DFT results

* Ga3AlP4 (P-43m), Co on Ga's site, an ordered alloy, in the growth that favours it most, with chemical potentials relative to the elements of -0.53 eV for Co and -0.54 eV for Ga: r²SCAN with HSE06 band edges (remark: not checked against measurements) energy of formation for net charge +1 with the electron chemical potential at the VBM 1.57 eV, energy of formation for net charge 0 with the electron chemical potential at the VBM 1.80 eV, energy of formation for net charge -1 with the electron chemical potential at the VBM 2.39 eV, energy of formation for net charge -2 with the electron chemical potential at the VBM 4.54 eV, formation energy for EF in the middle of the band gap 1.25 eV